DFT results

Within rev-vdW-DF2, Al(CH3)3(ads) on CH3-precovered Ru(0001) with a CH3 areal density of 5.9 × 10^14 cm⁻² (surface cell area 1.02 nm²) (remark: this method missed its lab check on clean surfaces; the layer rearranges into a higher form than its reference, and a lower one may exist; an adsorbed state may be short-lived) is found to have a shift in adsorption energy vs. the clean surface (positive if weaker) of 0.72 eV.